Calculated properties

We ran r2SCAN+SOC on Nb2PdS6 (C2/m, monoclinic) and found that its electronic DOS in a window of about ±0.4 eV centered on the Fermi energy is 0.138 states/eV per atom. We ran BEEF-vdW on the neutral Sn self-interstitial (Sn_{i}) in Hf5Sn3 (P63/mcm, hexagonal) (32 atoms/cell) and found that its electronic DOS in a window of about ±0.4 eV centered on the Fermi energy is 0.554 states/eV per atom. We ran DFT-HSE06 on S-site As (AsS) (next to 1 Mn and 2 Nb) in a sheet of NbMn2S6 (1 out of 18) and found that its electronic DOS in a window of about ±0.4 eV centered on the Fermi energy is 0.060 states/eV per atom, its spin polarization near the Fermi level is 70.96 % and its max. atomic spin moment ms is 3.874 μB. We ran DFT-PBEsol on Ta-site Zr (ZrTa) (12-fold site) in Ta7Cu6 (R-3m, rhombohedral) (1 out of 28) and found that its electronic DOS in a window of about ±0.4 eV centered on the Fermi energy is 0.767 states/eV per atom. We ran DFT-HSE06 on Pt-site Co (CoPt) (5-fold site) in GdPt2Si2 (P4/nmm, tetragonal) (25% Co substitution) (remark: doubtful: the cells may be in different spin or electronic states, so their differences needn't come from the stated change) and found that its electronic DOS in a window of about ±0.4 eV centered on the Fermi energy is 0.376 states/eV per atom, its spin polarization near the Fermi level is 4.92 % and its total spin magnetic moment of the cell is 14.76 μB. When Ag15InSn4 (P4/mmm, tetragonal) is calculated with DFT-PBEsol (remark: doubtful), the electronic DOS in a window of about ±0.4 eV centered on the Fermi energy is 0.326 states/eV per atom. We ran vdW-DF3-opt2 on a neutral missing Mg atom (VMg) (6-fold site) in C14 Laves phase BaMg2 (36 atoms/cell) and found that its electronic DOS in a window of about ±0.4 eV centered on the Fermi energy is 0.878 states/eV per atom. We ran EV93 on neutral antisite Ta on the Ir sublattice (TaIr) in TaIrCo6 (P4/mmm, tetragonal) (32 atoms/cell) and found that its electronic DOS in a window of about ±0.4 eV centered on the Fermi energy is 1.119 states/eV per atom, its spin polarization near the Fermi level is -33.94 %, its total spin magnetic moment of the cell is 25.31 μB and its max. atomic spin moment ms is 1.298 μB.